DFT (r2SCAN) run on PtAg3Zn4, thin film exposing the (110) face, thickness ~8 Å, Cu replacing the outermost Ag atoms finished: density of states N(E) averaged over approximately EF ± 0.2 eV = 0.296 states/eV per atom
r²SCAN+SOC run on Zr6MoAg (C2/m, no. 12), (1 0 0) face, 11.6 Å thick film finished: density of states N(E) averaged over approximately EF ± 0.2 eV = 0.958 states/eV per atom
DFT (PBEsol) run on TiPdGe (P-6m2, no. 187), (11-20) face, 4.3 Å thick film finished: density of states N(E) averaged over approximately EF ± 0.2 eV = 1.037 states/eV per atom
r²SCAN+SOC run on MgIrRhAl (F-43m), (110) surface, 4.3 Å film finished: density of states N(E) averaged over approximately EF ± 0.2 eV = 0.892 states/eV per atom
DFT (PBEsol) run on Sc3S2 (R-3c, no. 167), (0001) face, 11.7 Å thick film finished: density of states N(E) averaged over approximately EF ± 0.2 eV = 0.939 states/eV per atom
HSE12 run on Sc6PtTe2 (P-62m, no. 189), (10-10) face, 13.4 Å thick film finished: density of states N(E) averaged over approximately EF ± 0.2 eV = 0.641 states/eV per atom
v2-sregTM run on Pd4NiIn5 (P4/mmm, no. 123) finished: density of states N(E) averaged over approximately EF ± 0.2 eV = 0.351 states/eV per atom
r²SCAN+SOC run on PtZnIn (F-43m, no. 216), (1 1 0) face, 6.5 Å thick film finished: density of states N(E) averaged over approximately EF ± 0.2 eV = 0.463 states/eV per atom
hybrid DFT (HSE06) run on Fe3Ga2 (R-3m), (11-20) surface, 4.0 Å film (remark: doubtful: the cells may be in different spin or electronic states, so their differences needn't come from the stated change) finished: density of states N(E) averaged over approximately EF ± 0.2 eV = 0.267 states/eV per atom, spin polarization near EF = 8.05 %, highest spin moment of any atom = 3.205 Bohr magnetons
DFT (r2SCAN) run on Ca4SnP (P4/mmm, no. 123), (1 0 1) face, 16.4 Å thick film finished: density of states N(E) averaged over approximately EF ± 0.2 eV = 0.372 states/eV per atom
DFT (PBEsol) run on Ta4PtNi, thin film exposing the (101) face, thickness ~8 Å, Pd replacing the outermost Ni atoms finished: density of states N(E) averaged over approximately EF ± 0.2 eV = 1.009 states/eV per atom
r²SCAN+rVV10 run on Zr3Co2Ga4 (C2/m, no. 12), (1 1 0) face, 14.9 Å thick film finished: density of states N(E) averaged over approximately EF ± 0.2 eV = 0.610 states/eV per atom